DFT results

compound, space group, system, theory, remark, result
cubic SrTiO3, Pm-3m, Co_Sr, r²SCAN, -, Bader charge of the Co atom (defect charge +3) 1.68 e; Bader charge of the Co atom (defect charge 0) 1.34 e; Bader charge of the Co atom (defect charge -1) 0.98 e
HfZrO4, P-1, "Co_Zr, chemically ordered alloy", r²SCAN, this charge state isn't settled, Bader charge of the Co atom (defect charge 0) 1.67 e
rhombohedral BaTiO3, -, Co_i, r²SCAN, this charge state isn't settled, Bader charge of the Co atom (defect charge +4) 1.47 e; Bader charge of the Co atom (defect charge +3) 1.32 e; Bader charge of the Co atom (defect charge +2) 1.07 e; Bader charge of the Co atom (defect charge +1) 0.77 e; Bader charge of the Co atom (defect charge -1) 0.49 e
Al4Sb3As, P-43m, "interstitial Co, an ordered alloy", r2SCAN+rVV10, -, Bader charge of the Co atom (defect charge +1) 0.19 e; Bader charge of the Co atom (defect charge 0) 0.00 e